First-principles data

- Th(100) (Fm-3m) deposited on MgSe(100) (Fm-3m): r2SCAN+rVV10 shortest film–substrate distance 3.00 Å, interface dipole potential step ΔV 0.80 eV
- P-doped NiGe(010)/Ge(001) interface (P on Ge site), impurity sheet density 0.78×10¹⁴ cm⁻²: r²SCAN (remark: the reference site may not be converged; an idealized interface; this method failed its lab check) segregation energy relative to bulk germanium -1.12 eV, interface segregation energy with respect to a bulk-like site in NiGe -0.26 eV